Within r2SCAN, Zn4OS3 (P-43m) is found to have a bulk modulus of 91 GPa.
Within r2SCAN, AgGa2AsS2 (I-4m2) is found to have a bulk modulus of 68 GPa.
Nb3Mo2ReAl2 (C2) was studied in r2SCAN, where its bulk modulus equals 213 GPa.
PaSiTe (I4/mmm) was studied in r2SCAN+rVV10, where its bulk modulus equals 89 GPa.
Within r2SCAN+rVV10, InPS (Pnma) is found to have a bulk modulus of 34 GPa.
Lu2PtC (R-3m) was studied in r2SCAN+rVV10, where its bulk modulus equals 125 GPa.
VMoO5F (Pc) was studied in r2SCAN+U, where its bulk modulus equals 36 GPa.
Within r2SCAN+U, K2NiTiO4 (Pca2_1) is found to have a bulk modulus of 53 GPa.
DyTa7O19 (P-6c2) was studied in r2SCAN, where its bulk modulus equals 203 GPa.
Within r2SCAN, Na2GaAlSn4 (P21) is found to have a bulk modulus of 42 GPa.
Within r2SCAN, LiAg2Sb (Pmmn) is found to have a bulk modulus of 61 GPa.
Within r2SCAN, Tb2Au2In (P4/mbm) is found to have a bulk modulus of 91 GPa.
SnTaS2 (P6_3/mmc) was studied in r2SCAN, where its bulk modulus equals 80 GPa.
Within r2SCAN, AgMg4V3O12 (I-42d) is found to have a bulk modulus of 122 GPa.
Within r2SCAN+rVV10, MgSb (Pbca) is found to have a bulk modulus of 42 GPa.
rutile MnF2 was studied in r2SCAN, where its bulk modulus equals 97 GPa. Experimentally, it has a bulk modulus of 89.81 GPa (rutile, 298 K, adiabatic, Hill average from single-crystal elastic constants, ultrasonic pulse).